Task: estimate the r2SCAN+rVV10 result for NaAlBrCl3 (Cm).
Answer: volume 26.9 Å³ per atom

Task: estimate the r2SCAN meta-GGA result for Au5Cd (Cmmm).
Answer: net moment 0.00 μB per atom

Task: estimate the r2SCAN meta-GGA result for LuPdSn (P-62m).
Answer: net moment 0.00 μB per atom

Q: What does HSE06 hybrid DFT give for AgHoTe2 (P-42_1m) (remark: 4f levels left out)?
A: The calculated least direct gap is 1.44 eV.